Relaxed structures from a DFT study of P on C's site at the Si core of the 90° Shockley partial in SiC (F-43m)

They can include metastable forms and reference structures, such as a clean host or a free molecule. Learned potentials proposed many of the starting structures, and made any amorphous part.

The defect in the dipole's cell (C287PSi288, charge +2, net moment 1 μB), relaxed in r2SCAN:
576
Lattice="15.0888 -15.1411 0.0158 16.9147 15.1411 -0.0209 0 0 12.3218" pbc="T T T"
Si 13.836 -9.784 0.009
C 8.442 -7.896 0.015
Si 15.61 -7.256 0.005
C 15.648 -5.363 0.004
C 20.928 -5.378 0.006
Si 22.702 -4.784 0.022
Si 17.438 -4.732 0.002
C 22.755 -2.9 0.023
C 27.845 -2.918 0.007
Si 2.861 -2.195 0.011
C 2.615 -0.307 0.03
C 14.309 -0.309 0
Si 0.804 0.323 0.003
Si 6.017 0.39 0.006
C 16.282 2.215 -0.004
C 27.269 2.153 0.005
Si 18.085 2.845 -0.007
Si 29.044 2.822 -0.007
Si 12.826 2.906 -0.001
C 18.153 4.734 0
C 23.547 4.676 0.028
C 12.865 4.766 0.004
Si 25.35 5.313 0.003
Si 14.63 5.381 0.002
Si 19.949 5.352 0.004
C 9.339 7.244 -0.003
C 14.635 7.256 0.005
C 19.963 7.251 0.002
Si 11.104 7.855 0.019
Si 16.399 7.888 -0.001
Si 21.749 7.879 0.006
C 11.081 9.715 0.047
C 16.361 9.774 -0.004
C 21.725 9.786 -0.004
Si 12.827 10.355 0.005
Si 18.122 10.408 -0.007
C 18.025 12.298 -0.014
Si 14.469 12.906 -0.018
Si 10.92 0.504 0.137
Si 23.545 2.749 0.064
Si 24.525 -2.324 0.17
C 25.059 -0.502 0.606
Si 8.802 0.503 1.16
C 26.591 -0.495 1.316
P 9.434 -2.701 1.421
C 13.053 -12.939 1.547
C 14.738 -10.407 1.549
C 20.028 -10.361 1.531
Si 16.504 -9.77 1.547
C 11.133 -7.901 1.547
C 16.491 -7.883 1.545
C 21.775 -7.877 1.537
Si 12.934 -7.266 1.548
Si 23.545 -7.288 1.549
Si 18.262 -7.247 1.544
C 12.973 -5.357 1.548
C 18.294 -5.366 1.543
C 7.523 -5.34 1.548
Si 9.361 -4.903 1.512
Si 20.07 -4.75 1.545
Si 14.784 -4.732 1.546
C 20.153 -2.867 1.539
C 14.896 -2.835 1.547
Si 16.717 -2.201 1.538
Si 11.6 -2.077 1.538
C 22.173 -0.382 1.488
C 16.945 -0.315 1.524
Si 18.772 0.313 1.497
Si 30.172 0.309 1.512
C 3.256 2.232 1.533
C 13.66 2.237 1.54
C 18.962 2.2 1.527
C 8.444 2.316 1.462
Si 20.797 2.801 1.533
Si 4.972 2.916 1.515
Si 15.438 2.863 1.539
Si 10.197 2.954 1.522
C 15.498 4.743 1.541
C 20.843 4.705 1.542
C 26.244 4.658 1.539
C 10.217 4.797 1.537
Si 6.692 5.412 1.507
Si 11.988 5.386 1.543
Si 17.278 5.372 1.54
C 22.655 7.236 1.55
C 17.29 7.261 1.54
Si 13.747 7.875 1.546
Si 19.069 7.89 1.54
C 13.713 9.749 1.548
C 19.039 9.787 1.536
Si 15.46 10.395 1.536
Si 20.814 10.428 1.536
C 15.369 12.28 1.524
Si 17.104 12.929 1.524
C 16.89 14.82 1.52
Si 14.812 -12.297 1.55
Si 11.133 -9.821 1.552
Si 7.525 -7.277 1.559
C 23.542 -5.444 1.558
Si 25.292 -4.837 1.625
C 3.818 -2.813 1.557
Si 21.929 -2.271 1.553
Si 26.966 -2.331 1.555
Si 5.586 -2.134 1.568
C 5.337 -0.25 1.609
C 11.803 -0.248 1.594
Si 3.469 0.351 1.563
Si 13.547 0.363 1.558
Si 26.269 2.717 1.552
Si 22.649 5.313 1.567
C 11.987 7.244 1.556
C 25.264 -2.995 1.715
C 24.385 2.104 1.656
Si 23.922 0.229 1.869
C 9.082 -0.254 2.92
C 29.279 -0.338 3.011
Si 21.346 0.268 3.018
Si 27.401 0.26 2.963
Si 7.57 2.962 3.009
C 7.577 4.808 3.041
C 15.715 -12.926 3.09
Si 17.459 -12.281 3.092
C 12.052 -10.429 3.09
C 17.394 -10.4 3.087
Si 13.834 -9.788 3.088
Si 19.145 -9.753 3.08
C 8.441 -7.898 3.098
C 13.825 -7.89 3.087
C 19.131 -7.884 3.082
Si 10.246 -7.276 3.099
Si 15.61 -7.258 3.085
Si 20.894 -7.268 3.08
C 15.649 -5.366 3.085
C 20.904 -5.414 3.084
C 10.27 -5.343 3.093
Si 22.671 -4.843 3.091
Si 6.641 -4.658 3.104
Si 12.1 -4.72 3.088
Si 17.438 -4.733 3.083
C 22.678 -3.019 3.089
C 27.848 -2.904 3.102
C 12.22 -2.808 3.122
C 17.543 -2.845 3.081
C 6.605 -2.668 3.119
Si 2.858 -2.198 3.092
Si 14.08 -2.19 3.108
Si 19.335 -2.221 3.077
C 2.631 -0.306 3.092
C 14.318 -0.304 3.111
C 19.55 -0.334 3.056
Si 0.82 0.325 3.073
Si 16.127 0.33 3.086
Si 10.874 0.364 3.091
C 11.013 2.244 3.059
C 16.289 2.216 3.078
C 21.659 2.155 3.096
C 27.244 2.159 3.065
C 5.819 2.356 3.066
Si 18.093 2.844 3.073
Si 29.032 2.811 3.061
Si 12.794 2.866 3.073
C 12.845 4.739 3.082
C 18.159 4.736 3.078
C 23.544 4.675 3.129
Si 25.351 5.31 3.088
Si 9.34 5.408 3.071
Si 14.62 5.368 3.08
Si 19.956 5.356 3.082
C 14.628 7.246 3.084
C 9.337 7.255 3.082
C 19.974 7.263 3.08
Si 11.107 7.851 3.101
Si 16.395 7.884 3.08
Si 21.766 7.896 3.087
C 11.091 9.7 3.129
C 16.359 9.77 3.077
C 21.758 9.827 3.077
Si 12.826 10.359 3.094
Si 18.12 10.406 3.074
C 18.023 12.296 3.065
Si 14.463 12.915 3.056
Si 8.468 -2.038 3.219
Si 6.002 0.512 3.209
Si 23.534 2.75 3.186
Si 24.359 -2.348 3.266
C 23.846 -0.515 3.731
Si 8.105 0.556 4.261
C 22.308 -0.502 4.404
C 26.734 -0.383 4.547
C 13.039 -12.942 4.623
Si 14.805 -12.302 4.628
C 14.734 -10.411 4.629
C 20.028 -10.358 4.63
Si 11.152 -9.798 4.634
Si 16.501 -9.773 4.627
C 11.147 -7.891 4.633
C 16.489 -7.887 4.626
C 21.777 -7.876 4.62
Si 12.94 -7.258 4.628
Si 18.259 -7.252 4.622
Si 23.546 -7.278 4.637
Si 7.541 -7.246 4.64
C 12.976 -5.356 4.626
C 18.289 -5.374 4.624
C 23.545 -5.427 4.644
C 7.548 -5.306 4.636
Si 20.064 -4.764 4.623
Si 9.359 -4.683 4.635
Si 14.786 -4.734 4.628
C 20.14 -2.891 4.621
C 3.795 -2.831 4.631
C 14.908 -2.843 4.637
Si 21.912 -2.328 4.611
Si 26.96 -2.274 4.631
Si 16.719 -2.203 4.627
C 16.946 -0.317 4.624
Si 13.464 0.349 4.64
Si 18.752 0.317 4.604
Si 30.15 0.306 4.57
C 3.254 2.233 4.622
C 13.633 2.225 4.619
C 18.95 2.206 4.617
C 8.432 2.345 4.555
Si 20.779 2.818 4.621
Si 26.34 2.799 4.638
Si 4.973 2.921 4.618
Si 10.189 2.921 4.589
Si 15.429 2.853 4.616
C 15.491 4.736 4.62
C 20.839 4.719 4.627
C 26.28 4.704 4.623
C 10.214 4.774 4.608
Si 22.647 5.334 4.65
Si 6.695 5.41 4.593
Si 11.983 5.378 4.623
Si 17.276 5.367 4.619
C 11.986 7.238 4.638
C 17.288 7.256 4.62
C 22.663 7.256 4.631
Si 13.747 7.87 4.626
Si 19.067 7.885 4.621
C 13.715 9.741 4.627
C 19.034 9.779 4.614
Si 15.46 10.396 4.615
Si 20.808 10.418 4.617
C 15.368 12.285 4.602
Si 17.105 12.931 4.602
C 16.889 14.823 4.583
Si 25.301 -4.825 4.683
C 25.279 -2.975 4.739
C 9.402 -2.739 4.67
Si 11.31 -2.156 4.657
Si 5.546 -2.149 4.651
C 5.184 -0.28 4.69
C 11.583 -0.272 4.683
Si 3.417 0.346 4.65
C 24.558 2.138 4.741
Si 24.99 0.255 4.954
C 7.869 -0.278 5.994
Si 21.519 0.259 6.048
Si 8.326 -2.153 6.139
C 19.639 -0.337 6.103
C 29.361 -0.342 6.125
Si 27.567 0.259 6.081
C 21.692 2.157 6.138
C 5.872 2.267 6.147
Si 7.579 2.957 6.104
C 7.576 4.801 6.131
Si 9.342 5.397 6.147
C 18.024 12.298 6.148
Si 14.467 12.905 6.143
C 15.708 -12.927 6.17
Si 17.452 -12.28 6.172
C 12.057 -10.422 6.173
C 17.394 -10.395 6.167
Si 13.837 -9.783 6.171
Si 19.144 -9.735 6.161
C 8.443 -7.886 6.179
C 13.826 -7.886 6.169
C 19.137 -7.866 6.162
Si 10.243 -7.254 6.168
Si 15.611 -7.257 6.168
Si 20.906 -7.248 6.161
C 15.649 -5.365 6.168
C 20.929 -5.378 6.166
C 10.274 -5.334 6.155
Si 22.702 -4.784 6.182
Si 6.596 -4.699 6.177
Si 12.094 -4.724 6.165
Si 17.439 -4.734 6.165
C 22.756 -2.9 6.184
C 27.844 -2.918 6.167
C 6.525 -2.797 6.175
C 12.197 -2.825 6.165
C 17.549 -2.845 6.165
Si 2.861 -2.196 6.176
Si 14.045 -2.2 6.167
Si 19.347 -2.22 6.154
C 2.616 -0.307 6.19
C 14.288 -0.314 6.165
Si 0.804 0.323 6.163
Si 16.101 0.326 6.153
Si 6.041 0.387 6.191
C 16.276 2.212 6.158
C 27.269 2.154 6.166
C 11.05 2.339 6.151
Si 18.083 2.845 6.155
Si 23.546 2.752 6.226
Si 29.044 2.822 6.155
Si 12.825 2.903 6.157
C 18.152 4.734 6.161
C 23.549 4.68 6.19
C 12.859 4.762 6.164
Si 25.352 5.322 6.166
Si 14.629 5.379 6.162
Si 19.95 5.354 6.165
C 9.339 7.245 6.158
C 14.633 7.253 6.166
C 19.966 7.254 6.163
Si 11.104 7.856 6.18
Si 16.398 7.887 6.16
Si 21.754 7.884 6.169
C 11.081 9.715 6.208
C 16.361 9.773 6.157
C 21.73 9.791 6.159
Si 12.826 10.355 6.166
Si 18.122 10.408 6.155
Si 24.526 -2.324 6.33
Si 10.96 0.511 6.252
C 25.059 -0.501 6.767
Si 8.752 0.53 7.399
C 26.591 -0.496 7.477
C 9.412 -2.743 7.62
C 22.176 -0.382 7.649
C 8.439 2.329 7.634
C 13.053 -12.94 7.706
Si 14.811 -12.297 7.71
C 14.739 -10.408 7.709
C 20.027 -10.359 7.69
Si 11.132 -9.814 7.713
Si 16.504 -9.77 7.708
C 11.133 -7.892 7.708
C 16.493 -7.885 7.706
C 21.774 -7.875 7.698
Si 12.933 -7.26 7.709
Si 23.546 -7.288 7.711
Si 7.543 -7.24 7.721
Si 18.263 -7.248 7.704
C 12.968 -5.354 7.709
C 18.296 -5.368 7.704
C 23.543 -5.443 7.719
C 7.549 -5.3 7.711
Si 20.071 -4.751 7.706
Si 9.366 -4.678 7.675
Si 14.778 -4.733 7.707
C 20.157 -2.868 7.7
C 3.819 -2.811 7.717
C 14.884 -2.838 7.709
Si 21.931 -2.271 7.714
Si 26.966 -2.331 7.715
Si 11.329 -2.167 7.687
Si 16.707 -2.204 7.7
Si 5.597 -2.143 7.731
C 11.705 -0.295 7.74
C 16.936 -0.318 7.686
Si 13.495 0.344 7.71
Si 18.768 0.313 7.658
Si 30.17 0.308 7.671
Si 3.465 0.351 7.722
C 3.257 2.233 7.693
C 13.638 2.224 7.699
C 18.96 2.2 7.688
Si 26.269 2.721 7.713
Si 20.797 2.804 7.694
Si 4.971 2.919 7.678
Si 15.427 2.855 7.699
Si 10.199 2.955 7.696
C 15.492 4.737 7.702
C 20.846 4.709 7.703
C 26.245 4.662 7.7
C 10.215 4.794 7.699
Si 22.654 5.324 7.729
Si 6.69 5.417 7.669
Si 11.988 5.385 7.706
Si 17.275 5.369 7.701
C 11.986 7.242 7.717
C 17.289 7.259 7.701
C 22.666 7.251 7.711
Si 13.746 7.874 7.708
Si 19.069 7.89 7.701
C 13.712 9.748 7.709
C 19.038 9.787 7.697
Si 15.459 10.394 7.697
Si 20.814 10.429 7.697
C 15.366 12.279 7.684
Si 17.1 12.929 7.683
C 16.886 14.82 7.677
Si 25.292 -4.837 7.786
C 5.334 -0.253 7.77
C 24.386 2.105 7.817
C 25.264 -2.995 7.875
Si 23.924 0.23 8.03
C 9.095 -0.275 9.078
Si 27.401 0.26 9.123
C 15.712 -12.926 9.249
C 12.054 -10.431 9.247
C 17.393 -10.399 9.247
Si 13.835 -9.788 9.247
Si 19.144 -9.752 9.242
C 13.826 -7.89 9.245
C 19.131 -7.884 9.243
Si 15.611 -7.259 9.245
Si 20.894 -7.267 9.241
Si 10.238 -7.246 9.244
C 15.65 -5.368 9.243
C 20.905 -5.413 9.246
C 10.259 -5.31 9.235
Si 12.084 -4.711 9.247
Si 17.438 -4.735 9.242
C 22.679 -3.019 9.25
C 17.546 -2.848 9.237
Si 2.847 -2.198 9.244
Si 14.032 -2.194 9.247
Si 19.336 -2.222 9.236
Si 8.594 -2.112 9.165
C 2.617 -0.306 9.244
C 19.55 -0.334 9.215
C 29.278 -0.339 9.171
Si 0.813 0.324 9.229
Si 16.106 0.328 9.239
Si 21.346 0.268 9.178
C 11.013 2.241 9.225
C 16.281 2.213 9.236
C 27.244 2.159 9.225
C 5.815 2.364 9.228
Si 18.089 2.842 9.232
Si 29.033 2.811 9.22
Si 12.791 2.863 9.24
Si 7.565 2.976 9.185
C 12.844 4.737 9.244
C 18.157 4.735 9.238
C 7.575 4.816 9.203
Si 25.352 5.318 9.247
Si 9.34 5.409 9.236
Si 14.619 5.366 9.243
Si 19.956 5.356 9.243
C 14.627 7.244 9.245
C 9.338 7.256 9.243
C 19.975 7.263 9.241
Si 16.394 7.882 9.241
Si 21.768 7.9 9.246
C 16.357 9.769 9.237
C 21.759 9.829 9.237
Si 18.118 10.405 9.234
C 18.016 12.294 9.223
Si 14.462 12.915 9.217
Si 17.456 -12.281 9.252
C 8.443 -7.889 9.258
Si 22.671 -4.843 9.253
Si 6.644 -4.645 9.254
C 27.847 -2.905 9.263
C 12.163 -2.805 9.255
C 6.638 -2.666 9.254
C 14.277 -0.308 9.263
Si 10.863 0.361 9.27
C 21.66 2.156 9.256
Si 23.534 2.753 9.346
C 23.546 4.679 9.289
Si 11.107 7.851 9.263
C 11.091 9.7 9.29
Si 12.826 10.358 9.255
Si 24.36 -2.348 9.428
Si 5.989 0.518 9.363
C 23.847 -0.515 9.892
Si 8.091 0.551 10.395
C 22.308 -0.502 10.564
C 26.735 -0.383 10.708
Si 30.15 0.306 10.731
C 8.434 2.341 10.707
C 16.888 14.823 10.744
C 13.038 -12.942 10.783
Si 14.805 -12.302 10.788
C 14.734 -10.411 10.789
C 20.025 -10.355 10.79
Si 11.153 -9.8 10.785
Si 16.501 -9.773 10.788
C 11.148 -7.895 10.774
C 16.489 -7.887 10.787
C 21.776 -7.874 10.783
Si 12.94 -7.259 10.783
Si 18.259 -7.252 10.783
Si 23.546 -7.278 10.799
Si 7.54 -7.247 10.797
C 12.976 -5.355 10.78
C 18.289 -5.374 10.784
C 23.545 -5.427 10.805
C 7.545 -5.307 10.794
Si 20.064 -4.764 10.783
Si 25.301 -4.825 10.844
Si 9.356 -4.684 10.778
Si 14.786 -4.734 10.781
C 20.14 -2.891 10.78
C 3.781 -2.834 10.777
C 14.907 -2.842 10.77
C 9.391 -2.738 10.752
Si 21.912 -2.328 10.771
Si 26.96 -2.274 10.793
Si 16.717 -2.203 10.774
Si 5.524 -2.144 10.769
Si 11.307 -2.148 10.809
C 5.153 -0.275 10.831
C 16.939 -0.317 10.774
Si 3.402 0.344 10.801
Si 13.445 0.347 10.809
Si 18.748 0.317 10.759
C 3.248 2.234 10.781
C 13.635 2.223 10.782
C 18.949 2.206 10.775
Si 20.778 2.818 10.78
Si 26.34 2.798 10.797
Si 4.965 2.925 10.78
Si 10.193 2.915 10.762
Si 15.427 2.851 10.778
C 15.491 4.735 10.781
C 20.839 4.719 10.787
C 26.28 4.703 10.781
C 10.214 4.773 10.77
Si 22.646 5.334 10.81
Si 6.693 5.412 10.757
Si 11.984 5.377 10.787
Si 17.275 5.366 10.779
C 11.986 7.238 10.799
C 17.287 7.255 10.78
C 22.662 7.255 10.792
Si 13.747 7.869 10.787
Si 19.066 7.883 10.78
C 13.715 9.741 10.788
C 19.032 9.778 10.774
Si 15.46 10.396 10.776
Si 20.804 10.416 10.773
C 15.367 12.285 10.763
Si 17.103 12.931 10.762
C 25.279 -2.975 10.9
C 11.578 -0.269 10.86
C 24.558 2.138 10.902
Si 24.99 0.255 11.115
Si 8.161 -2.058 12.053
C 7.787 -0.233 12.087
Si 21.518 0.259 12.207
Si 27.567 0.259 12.242
C 15.706 -12.927 12.331
Si 17.45 -12.28 12.333
C 12.056 -10.422 12.331
C 17.393 -10.395 12.329
Si 19.143 -9.735 12.324
C 13.825 -7.886 12.328
C 19.136 -7.865 12.325
Si 10.252 -7.288 12.309
Si 20.905 -7.248 12.323
C 10.287 -5.377 12.29
Si 6.587 -4.71 12.324
Si 12.109 -4.73 12.323
C 6.468 -2.806 12.304
C 12.249 -2.824 12.301
C 17.546 -2.843 12.319
Si 14.087 -2.195 12.306
Si 19.346 -2.219 12.312
C 19.636 -0.337 12.26
C 29.362 -0.342 12.287
Si 16.11 0.33 12.309
C 21.69 2.156 12.298
C 5.863 2.271 12.302
C 11.068 2.345 12.315
Si 7.579 2.947 12.264
C 7.575 4.796 12.29
Si 9.341 5.395 12.309
